Computed values

Fe3Co in I4/mmm by PBEsol => unit cell dimension a 3.963 angstrom, cell parameter along the c axis 11.21 angstrom